DFT results

Q: What does r2SCAN+rVV10//rev-vdW-DF2 give for CO(ads) → C(ads) + O(ads) on Mo(110) covered with 8.9 Cl atoms nm⁻² (1.12 nm² surface supercell) (remark: the same calculation in rev-vdW-DF2 missed its lab check on clean surfaces' barriers; the surface itself rearranges; the layer rearranges into a higher form than its reference, and a lower one may exist; the barrier may be too high, as the path starts above the reactants' lowest state)?
A: The reverse activation barrier from the separately adsorbed products is 3.03 eV.

Q: What does RPBE//rev-vdW-DF2 give for SiH2I2* → SiHI2* + H* on Si-terminated Mo3Si(110) with 8.9 Si/nm² preadsorbed (1.35 nm² surface supercell) (remark: an adsorbed state may be short-lived; DFT didn't follow the whole path)?
A: The reverse activation barrier from the separately adsorbed products is 1.01 eV.

Task: estimate the rev-vdW-DF2 result for the reaction SiH2I2* → SiHI2* + H* on Co/Si-terminated CoSi(100) precovered with 5.1 I per nm² (1.17 nm² cell) (remark: this method missed its lab check on clean surfaces' barriers; the layer rearranges into a higher form than its reference, and a lower one may exist; the search may have missed a lower arrangement of the layer).
Answer: reverse activation barrier from the separately adsorbed products 0.21 eV

Q: What does rev-vdW-DF2 give for CH4(ads) → CH3(ads) + H(ads) on Si-terminated CoSi2(111) at a CH3 precoverage of 5.4 nm⁻² (1.12 nm² surface supercell) (remark: this method missed its lab check on clean surfaces' barriers; the surface itself rearranges; the layer rearranges into a lower form than its reference)?
A: The reverse activation barrier from the separately adsorbed products is 1.89 eV.

Q: What does rev-vdW-DF2 give for the elementary step SiH4* + F* ⟶ SiH3* + HF* on F-precovered Rh(111) at 11.9 F per nm² (1.01 nm² surface supercell) (remark: this method missed its lab check on clean surfaces' barriers; an adsorbed state may be short-lived; a lower path, on which other bonds change too, may exist)?
A: The reverse activation barrier from the separately adsorbed products is 2.63 eV.

Q: What does optB88-vdW//rev-vdW-DF2 give for the surface step SiH4* + Cl* → SiH3* + HCl* on the Si-terminated NiSi2(111) surface carrying 9.5 preadsorbed Cl per nm² (1.15 nm² surface supercell) (remark: the same calculation in rev-vdW-DF2 missed its lab check on clean surfaces' barriers; the surface itself rearranges; the layer rearranges into a higher form than its reference, and a lower one may exist; the barrier may be too high, as the path starts above the reactants' lowest state)?
A: The reverse activation barrier from the separately adsorbed products is 2.34 eV.

Q: What does RPBE//rev-vdW-DF2 give for the reaction CH3OH* → CH3O* + H* on Ru(0001) precovered with 3.1 Me-amd per nm² (1.59 nm² cell, Me-amd: N,N'-dimethylacetamidinate)?
A: The reverse activation barrier from the separately adsorbed products is 0.94 eV and the energy of the transition state relative to the gas-phase reactant is 1.85 eV.

Q: What does optB88-vdW//rev-vdW-DF2 give for the reaction Si3H8* → SiH3SiH2SiH2* + H* on Si-terminated tetragonal WSi2(112) precovered with 12.9 O per nm² (1.24 nm² cell) (remark: the same calculation in rev-vdW-DF2 missed its lab check on clean surfaces' barriers; the surface itself rearranges; may include a further rebuilding of the surface)?
A: The reverse activation barrier from the separately adsorbed products is 1.56 eV and the energy of the transition state relative to the gas-phase reactant is 0.36 eV.

Q: What does optB88-vdW//rev-vdW-DF2 give for the reaction SiH3Cl* → SiH3* + Cl* on Si-terminated MnP-type RhSi(011) (axes b < a < c) precovered with 4.4 CH2CHCH2 per nm² (1.58 nm² surface supercell) (remark: the same calculation in rev-vdW-DF2 missed its lab check on clean surfaces' barriers; the layer rearranges into a higher form than its reference, and a lower one may exist; the path may rise further; only an estimate, as no saddle converged)?
A: The reverse activation barrier from the separately adsorbed products is 1.52 eV and the energy of the transition state relative to the gas-phase reactant is 1.01 eV.

Q: What does r2SCAN+rVV10//rev-vdW-DF2 give for the SiH2I–I bond-breaking step SiH2I2* → SiH2I* + I* on Si-terminated TaSi2(10-12) with 3.9 N(CH3)2 nm⁻² preadsorbed (1.53 nm² surface supercell) (remark: the same calculation in rev-vdW-DF2 missed its lab check on clean surfaces' barriers; the surface itself rearranges; the layer rearranges into a higher form than its reference, and a lower one may exist; an adsorbed state may be short-lived; only an estimate, as no saddle converged)?
A: The reverse activation barrier from the separately adsorbed products is 1.64 eV.